Computed values

gaseous Zr(OMe)3, name: trimethoxozirconium
functional: ωB97X-D3(BJ)
Hirshfeld charge of the zirconium atom: 0.67 e
net Hirshfeld charge per methoxo group: -0.22 e
Hirshfeld spin density on Zr: 0.96
net Hirshfeld spin per methoxy fragment: 0.01